DFT results

HSE06 run on intermetallic AgNiGaAl (P4mm, tetragonal) finished: computed band gap = 0.0 eV
r2SCAN+D3(BJ) run on Pt2TiSe4Te2 (P-3m1, trigonal), uniaxially strained by +1% along [11-20] finished: mean transverse strain = -0.384 %